Formula, Symmetry, Theory, Remark, "Δρ0 per at.% excess Lu, Al-vacancy-compensated, dilute limit [μΩ-cm]"
Al2Lu, #227, r2SCAN + defect scattering theory, not checked against measurements; this defect holds the excess only below a site fraction of about 2e-13 at 400 °C, 74.4